[r2SCAN+D3(BJ)] 1T-TiSSe [P3m1, no. 156]: ρ_calc = 4.308 g/cc, average nearest-neighbor distance = 2.457 angstrom, a-axis lattice constant = 3.466 angstrom, c = 5.886 angstrom, mean distance d_avg of the 6 nearest atoms from the Ti site = 2.481 angstrom
[r²SCAN] Mo1 Se8 V3 [C2/m, no. 12]: ρ_calc = 6.099 g/cc, average nearest-neighbor distance = 2.507 angstrom, a-axis lattice constant = 10.91 angstrom, b = 6.965 angstrom, c = 6.311 angstrom, β (conventional cell) = 90.25 °
[PBEsol] SnF2 [P42/mnm] (remark: doubtful): ρ_calc = 4.590 g/cc; vs expt.: SnF2 (C2/c): density = 4.85 g/cm³ (293 K)
[PBE] Ba1 Nb2 O6 Sr1 [P4/mmm, no. 123]: ρ_calc = 6.147 g/cc, average nearest-neighbor distance = 2.212 angstrom, a-axis lattice constant = 5.789 angstrom, c = 4.085 angstrom, mean distance d_avg of the 6 nearest atoms from the Nb site = 2.045 angstrom
[PBEsol] Fe2 Ni4 Pd1 Pt1 [Pmm2, no. 25]: ρ_calc = 11.33 g/cc, average nearest-neighbor distance = 2.503 angstrom, a-axis lattice constant = 3.610 angstrom, b = 3.638 angstrom, c = 7.231 angstrom, mean distance d_avg of the 12 nearest atoms from the Pd site = 2.595 angstrom
[PBE] Co1 Mn4 Ni2 Pt1 [P4mm, no. 99]: ρ_calc = 9.444 g/cc, average nearest-neighbor distance = 2.541 angstrom, a-axis lattice constant = 2.961 angstrom, c = 11.85 angstrom, Mn-site bond distance averaged over the first neighbor shell = 2.609 angstrom
[r²SCAN] C1 Hf4 N3 [C2/m, no. 12], C2/m configuration, 38% heteroatomic pairs: ρ_calc = 13.59 g/cc, average nearest-neighbor distance = 2.243 angstrom, a-axis lattice constant = 10.18 angstrom, b = 4.534 angstrom, c = 9.090 angstrom, β (conventional cell) = 116.6 °
[PBEsol] Hf1 N3 Ti1 Zr1 [P-3m1, no. 164], P-3m1 configuration, 33% heteroatomic pairs: ρ_calc = 9.178 g/cc, average nearest-neighbor distance = 2.194 angstrom, a-axis lattice constant = 3.137 angstrom, c = 15.27 angstrom
[PBEsol] Ge7 Si5 [Cm, no. 8]: ρ_calc = 4.174 g/cc, average nearest-neighbor distance = 2.393 angstrom, a-axis lattice constant = 14.61 angstrom, b = 3.919 angstrom, c = 9.379 angstrom, β (conventional cell) = 106.0 °
[LDA] cubic perovskite SnTiO3: ρ_calc = 6.144 g/cc, average nearest-neighbor distance = 2.096 angstrom, a-axis lattice constant = 3.871 angstrom, mean distance d_avg of the 12 nearest atoms from the Sn site = 2.737 angstrom
[PBEsol] Ba1 Cu1 H3 [Pm-3m, no. 221]: ρ_calc = 5.843 g/cc, average nearest-neighbor distance = 2.095 angstrom, a-axis lattice constant = 3.870 angstrom, mean distance d_avg of the 6 nearest atoms from the Cu site = 1.935 angstrom
[PBE+D3(BJ)] Re1 S1 Te1 [R3m, no. 160]: ρ_calc = 9.533 g/cc, average nearest-neighbor distance = 2.501 angstrom, a-axis lattice constant = 3.230 angstrom, c = 20.01 angstrom, mean distance d_avg of the 6 nearest atoms from the Re site = 2.573 angstrom